Q: What does r²SCAN give for tetragonal Hg4SrGe3 in P4/mmm?
A: The E_form is -0.1 eV/atom.